Calculated properties

Q: What does r²SCAN ΔSCF give for Na on Ca's site next to a vacancy of F in CaF2 (Fm-3m) (charge 0, atom: Na with 7 F at 2.28 to 2.40 Å, part of the defect) (remark: such values missed their lab check, which had only other elements)?
A: The Na 1s core-level binding energy shift relative to substitutional Na on the Ca site in charge state -1 is 0.47 eV, the initial-state contribution to the Na 1s core-level shift relative to substitutional Na on the Ca site in charge state -1 is 0.50 eV and the final-state contribution to the Na 1s core-level shift relative to Na on the Ca site in charge state -1 is -0.03 eV.